When ordered Cd₀.₅Hg₀.₅Se₀.₅Te₀.₅ [Pmm2] (-3% biaxial strain in (001), no Poisson relaxation) is calculated with PET-OMat-S (machine-learned potential), the strain energy is 16.65 meV atom⁻¹ and the mean in-plane stress (negative in compression) is -2.840 GPa.
When zinc-blende CdSe [F-43m] (-3% uniaxial strain along [001]) is calculated with PET-OMat-S (machine-learned potential), the strain energy is 1.956 meV atom⁻¹ and the σ_uniaxial (tensile > 0) is -0.704 GPa.
We ran DFT-LDA on PbZrO3 [Amm2] (-1% biaxial strain in the (010) plane) and found that its strain energy is 2.055 meV atom⁻¹ and its mean in-plane stress (negative in compression) is -2.362 GPa.
We ran DFT (PBEsol) on ZrSnS₂Se₂ [C2] (+1.5% [010] uniaxial strain) (remark: doubtful: it relaxed to a cell whose proportions differ from the given one's by over 8%) and found that its strain energy is 0.208 meV atom⁻¹ and its σ_uniaxial (tensile > 0) is 0.153 GPa.
We ran MACE-MPA-0 (machine-learned potential) on ordered PdTe₀.₅Se₁.₅ [P2₁] (ε_biax = -0.75% in the (010) plane) and found that its strain energy is 0.608 meV atom⁻¹ and its mean in-plane stress (negative in compression) is -0.626 GPa.
We ran DFT (PBEsol) on spinel ZnIn₂O₄ [Fd3̄m] (-2% [110] uniaxial strain) and found that its strain energy is 2.826 meV atom⁻¹ and its σ_uniaxial (tensile > 0) is -3.395 GPa.
We ran rigid-ion Morse (force field) on ordered SrZr₀.₅Ti₀.₅O₃ [I4/m] (-2.25% [110] uniaxial strain) and found that its strain energy is 4.665 meV atom⁻¹ and its σ_uniaxial (tensile > 0) is -5.173 GPa.
When GaAlAs2 [Cm] (+1.6% uniaxial strain along [100], other dimensions held) is calculated with GFN1-xTB (tight binding), the strain energy is 1.957 meV atom⁻¹ and the σ_uniaxial (tensile > 0) is 1.687 GPa.
We ran r2SCAN meta-GGA on ordered SnZr₀.₅Ti₀.₅O₃ [Pmm2] (+3% [010] uniaxial strain) and found that its strain energy is 5.131 meV atom⁻¹ and its σ_uniaxial (tensile > 0) is 4.156 GPa.
We ran PET-OMat-S (machine-learned potential) on AgCu₃Ni₂Sn₂ [Pmm2] (+0.75% [100] uniaxial strain) and found that its strain energy is 0.199 meV atom⁻¹ and its σ_uniaxial (tensile > 0) is 0.502 GPa.
We ran revTPSS on TlAl₂CAs [P4mm] (ε_biax = +2% in the (001) plane) and found that its strain energy is 5.965 meV atom⁻¹ and its mean in-plane stress (negative in compression) is 2.310 GPa.
We ran PET-OMat-S (machine-learned potential) on ordered Na₀.₅Li₀.₅NbO₃ [R3] (ε_biax = -2.4% in the (0001) plane) and found that its strain energy is 8.145 meV atom⁻¹ and its mean in-plane stress (negative in compression) is -4.760 GPa.
When ordered CdIn₁.₅Ga₀.₅O₄ [R3̄m] (ε_biax = -1.6% in the (0001) plane) is calculated with MACE-MPA-0 (machine-learned potential), the strain energy is 5.512 meV atom⁻¹ and the mean in-plane stress (negative in compression) is -4.063 GPa.
We ran DFT (PBE) on Cd4SSe2Te [P3m1] (+0.75% biaxial strain in the (0001) plane) and found that its strain energy is 0.644 meV atom⁻¹ and its mean in-plane stress (negative in compression) is 0.547 GPa.
We ran SevenNet-l3i5 (machine-learned potential) on NaLi₂F₃ [I4/mmm] (+1% [001] uniaxial strain) and found that its strain energy is 0.256 meV atom⁻¹ and its σ_uniaxial (tensile > 0) is 0.783 GPa.
We ran EAM (force field) on Co₉PtNi₂ [P4/mmm] (ε_biax = +4.5% in the (001) plane) and found that its strain energy is 13.82 meV atom⁻¹ and its mean in-plane stress (negative in compression) is 3.227 GPa.
We ran r2SCAN meta-GGA on tetragonal PbTiO₃ (ε_biax = -1% in the (001) plane) and found that its strain energy is 1.205 meV atom⁻¹ and its mean in-plane stress (negative in compression) is -1.486 GPa.
When Ta₂VSi₆ [C222] (ε_biax = -1.5% in the (001) plane) is calculated with SevenNet-l3i5 (machine-learned potential), the strain energy is 5.340 meV atom⁻¹ and the mean in-plane stress (negative in compression) is -4.086 GPa.
When ordered Na₀.₅Li₀.₅CuSe [Immm] (+2% biaxial strain in (001), no Poisson relaxation) is calculated with DFT (PBEsol), the strain energy is 2.736 meV atom⁻¹ and the mean in-plane stress (negative in compression) is 0.846 GPa.
When Co₂Cu [P3̄m1] (ε_biax = +2% in the (0001) plane) is calculated with MEAM (force field), the strain energy is 8.384 meV atom⁻¹ and the mean in-plane stress (negative in compression) is 5.621 GPa.
When Co3Ni2Si10 [C2/m] (-2% uniaxial strain along [001]) is calculated with PET-OMat-S (machine-learned potential), the strain energy is 2.912 meV atom⁻¹ and the σ_uniaxial (tensile > 0) is -3.686 GPa.
When CaSnO₃ [R3̄] (+1% [0001] uniaxial strain) is calculated with rigid-ion Morse (force field), the strain energy is 0.591 meV atom⁻¹ and the σ_uniaxial (tensile > 0) is 1.399 GPa.
When MgPb2TeO6 [Fm-3m] (-0.5% biaxial strain in the (001) plane) is calculated with DFT (PBE), the strain energy is 0.529 meV atom⁻¹ and the mean in-plane stress (negative in compression) is -1.063 GPa.
When InGaZnO₄ [R3m] (ε_biax = -1.5% in the (0001) plane) is calculated with r2SCAN meta-GGA, the strain energy is 4.876 meV atom⁻¹ and the mean in-plane stress (negative in compression) is -4.657 GPa.
When MgCoO2 [Pmmm] (+2% biaxial strain in the (100) plane) is calculated with rigid-ion Morse (force field), the strain energy is 7.625 meV atom⁻¹ and the mean in-plane stress (negative in compression) is 6.237 GPa.
We ran PBE+D3(BJ) on LaYTe6 [Amm2] (+1% biaxial strain in the (001) plane, other dimensions held) and found that its strain energy is 2.962 meV atom⁻¹ and its mean in-plane stress (negative in compression) is 1.485 GPa.
When Fe₂PtNi [Pmmm] (ε_biax = -1.6% in the (010) plane) is calculated with EAM (force field), the strain energy is 1.988 meV atom⁻¹ and the mean in-plane stress (negative in compression) is -1.804 GPa.
When ordered WS₀.₂₅Se₁.₇₅ [Cm] (+3% [100] uniaxial strain) is calculated with r2SCAN+rVV10, the strain energy is 1.917 meV atom⁻¹ and the σ_uniaxial (tensile > 0) is 0.978 GPa.
We ran DFT (PBEsol) on SnGe₃Si₈ [P3m1] (+2.4% biaxial strain in (0001), no Poisson relaxation) and found that its strain energy is 14.21 meV atom⁻¹ and its mean in-plane stress (negative in compression) is 4.249 GPa.
When Mn₃Ni₃Sn₂ [Pm] (+1.2% [100] uniaxial strain) is calculated with MACE-MPA-0 (machine-learned potential), the strain energy is 0.787 meV atom⁻¹ and the σ_uniaxial (tensile > 0) is 1.422 GPa.
When zinc-blende ZnSe (ε_biax = -1% in the (001) plane) is calculated with DFT (PBE), the strain energy is 1.304 meV atom⁻¹.
When 27R-SiC [R3m] (+2.4% biaxial strain in the (0001) plane, other dimensions held) is calculated with MACE-MPA-0 (machine-learned potential), the strain energy is 21.61 meV atom⁻¹ and the mean in-plane stress (negative in compression) is 13.02 GPa.